Calculated properties

α-quartz SiO2 in P3221, As on Si's site next to As on Si's site, charge +1, spin 1/2, about C1 symmetry, nucleus: O with 1 Si at 1.64 Å and 1 As at 1.71 Å, 1.71 Å from the atom with the most spin / HSE (remark: this charge is never the stable one) / smallest-magnitude principal value of the ¹⁷O hyperfine tensor: -28.9 MHz / ¹⁷O principal hyperfine coupling constant (middle by magnitude): -29.2 MHz / ¹⁷O principal hyperfine coupling constant (largest in magnitude): -49.9 MHz / core contribution to the ¹⁷O Fermi contact term: 4.13 MHz